Computed values

Mo3Al (space group No. 223), free-standing 0.74 nm diameter [111] nanowire, 24 atoms per repeat, as Al6Mo18, 300 K, current along the wire by RPBE on rescaled r²SCAN geometries (remark: not checked against measurements; functionals differ widely on its moments) → ballistic conductance (Fermi level shifted by -0.2 eV) 3.94 G₀, ballistic conductance (Fermi level shifted by -0.1 eV) 3.93 G₀, ballistic conductance (Fermi level shifted by +0.1 eV) 4.73 G₀, ballistic conductance (Fermi level shifted by +0.2 eV) 3.39 G₀
W2N (space group No. 141), free-standing 0.8 nm diameter [100] nanowire, 18 atoms per repeat, as W12N6, 300 K, current along the wire by PBEsol on rescaled r²SCAN geometries (remark: not checked against measurements; partly reconstructed from the ideal cut) → ballistic conductance (Fermi level shifted by -0.2 eV) 5.11 G₀, ballistic conductance (Fermi level shifted by -0.1 eV) 5.85 G₀, ballistic conductance (Fermi level shifted by +0.1 eV) 4.98 G₀, ballistic conductance (Fermi level shifted by +0.2 eV) 4.36 G₀